Simulation summary

crystal & symmetry & system & method & remark & result \\
\hline
IrSi (iridium monosilicide) & Pnma & interstitial Si & r²SCAN & not checked against measurements; the perfect crystal would probably distort at 0 K; the crystal distorts easily, so it may depend on the cell & pressure derivative of the migration enthalpy, ∂H_m/∂p, for hops along c 0.9 Å³; effective attempt frequency from the Vineyard formula, c direction 2.1 THz; absolute value of the imaginary vibrational frequency at the transition state for the jump along the c axis 3.9 THz \\
Al3V (vanadium trialuminide) & I4/mmm & Al vacancy defect, D022 structure & r²SCAN & not checked against measurements; uses lower magnetic states in which it wasn't relaxed & pressure derivative of the migration enthalpy, ∂H_m/∂p, for hops along c 2.2 Å³; effective attempt frequency from the Vineyard formula, c direction 9.3 THz; absolute value of the imaginary vibrational frequency at the transition state for the jump along the c axis 4.9 THz \\
NiSi & Pnma & interstitial Ni & r²SCAN & not checked against measurements & activation volume for migration along the a axis 3.1 Å³; attempt frequency for hops along the a axis (Vineyard theory) 64 THz; magnitude of the imaginary frequency at the saddle point for migration along a 4.1 THz \\
Os2Al3 & I4/mmm & interstitial Al & r²SCAN & not checked against measurements; uses lower magnetic states in which it wasn't relaxed & in-plane migration volume ΔV_m (basal plane) 0.0 Å³; Vineyard attempt frequency in the basal plane 0.90 THz; absolute value of the imaginary vibrational frequency at the transition state for diffusion within the basal plane 0.9 THz \\
Pd2Si (dipalladium silicide) & P-62m & Si_Pd–V_Pd defect complex & r²SCAN & not checked against measurements; its lowest form is 2 × Pd vacancy plus Si interstitial; a lower path may exist; may depend on the cell's size; the crystal distorts easily, so it may depend on the cell & pressure derivative of the migration enthalpy, ∂H_m/∂p, for hops along c 0.9 Å³; absolute value of the imaginary vibrational frequency at the transition state for the jump along the c axis 1.9 THz \\
AuAl & P21/m & interstitial Au, cell with β = 92° & r²SCAN & not checked against measurements & saddle-point volume minus initial-state volume for a jump along b -2.2 Å³; harmonic transition state theory (hTST) attempt frequency for jumps along b 4.4 THz; magnitude of the imaginary frequency at the saddle point along b 0.1 THz \\
ZrSi (zirconium monosilicide) & Cmcm & interstitial Si & r²SCAN & not checked against measurements & activation volume for migration along the a axis 4.4 Å³; attempt frequency for hops along the a axis (Vineyard theory) 5.2 THz; magnitude of the imaginary frequency at the saddle point for migration along a 2.9 THz \\